Calculated properties

BaAg2 [P6/mmm]
functional: GGA-PBEsol
ω_ln: 6.6 meV
λ_ep⟨(ħω)²⟩: 16 meV²

ordered SrSn0.5Si0.5O3 [Fm-3m]
functional: HSE06
formation energy per atom: -2.55 eV per atom

Ag1 O2 Rb1 [Cmcm]
functional: the Bethe-Salpeter equation (on r2SCAN's bands)
BSE binding energy of the lowest singlet exciton: 1.901 eV
E(first non-dark singlet) − E(S_1): 710 meV
singlet–triplet exchange splitting of the lowest exciton: 431.8 meV

Cu1 Ni1 Sn1 Zr1 [F-43m]
functional: GGA-PBE
net magnetization: 0.00 Bohr magnetons per atom

Li7 Mo2 Ni1 O10 [P-1]
functional: r²SCAN
formation energy per atom: -2.14 eV per atom

KSc2F7 [Cmmm]
functional: HSE06
theoretical bandgap energy: 8.34 eV

Pd4Cu3In [P4/mmm]
functional: r²SCAN
resistivity ρ at 300 K: 3.2 μΩ-cm

Bi3 Cl7 Te1 [P3m1]
functional: HSE06+D3
V/N: 31.4 Å³ per atom

Ag2 Ge1 S3 [Cmc21]
functional: r2SCAN, of the electrons alone, at long wavelengths
birefringence: 0.146
index of refraction: 2.688

defect chalcopyrite mercury gallium selenide
functional: r²SCAN
r2SCAN high-frequency relative permittivity: 7.61

MgInGaSe4 [I-4]
functional: DD-r2SCANH with spin-orbit coupling
DD-r2SCANH minimum direct gap minus fundamental gap: 0.00 eV

Cs1 In1 Sn2 Te6 [P1]
functional: HSE06
theoretical minimum direct band gap: 1.82 eV

sylvanite AgAuTe4
functional: r2SCAN+rVV10
net magnetization: 0.00 Bohr magnetons per atom

Bi2 Cl1 O4 Y1 [P4/mmm]
functional: optB86b-vdW
formation energy per atom: -2.22 eV per atom

I1 La1 Si1 [P-3m1]
functional: r²SCAN
V/N: 31.7 Å³ per atom

ordered Rb0.5K0.5IO3 [P21/c]
functional: r²SCAN
formation energy per atom: -0.95 eV per atom

Al1 Cu1 Re1 [P4/nmm], wavelength: 633, thickness: 10
functional: r2SCAN+rVV10, from the optical spectrum
plasma frequency of the Drude term: 4.26 eV

K2Be3SiAs4 [C222]
functional: HSE06
theoretical minimum direct band gap: 1.52 eV

Al2 Mn3 Th1 [Cmmm]
functional: r²SCAN
max. atomic moment: 3.51 Bohr magnetons
J_s: 0.37 T
absolute value of the spin polarization at E_F: 6 %
energy change from FM to the most stable non-FM ordering: -105 meV per magnetic atom

In3 Li1 P2 S2 [P-4m2]
functional: r2SCAN+rVV10 with independent particles and r2SCAN+rVV10's gap, where absorption reaches 1 per μm
photon energy at which the absorption coefficient reaches 1 μm⁻¹: 1.55 eV

Cl6 Pb2 Sr1 [P-62m]
functional: r2SCAN+rVV10
V/N: 25.0 Å³ per atom

As2 Mg4 Se1 [R-3m]
functional: r²SCAN
electronic part of the relative permittivity (ε_el): 7.72

Be1 F1 P1 Sr1 [P4/nmm], temperature: 300
functional: PET-OMat, anharmonic (SCPH), on a structure that the potential relaxed and DFT didn't
static frequency of the softest supercell mode at 300 K from SCPH with an MLIP: 51 1/cm
lowest cell-doubling ω_static (SCPH, 300 K, MLIP): 51 1/cm
anharmonicity metric σ_A (MLFF-based SCPH, T = 300 K): 0.27
MLIP-based SCPH lattice vibrational free energy at 300 K: 12.7 meV atom⁻¹
onset temperature of phonon stability (SCPH, ML potential): 0.0 K

Ge1 Pt1 S1 [R3m]
functional: r²SCAN
formation energy per atom: -0.46 eV per atom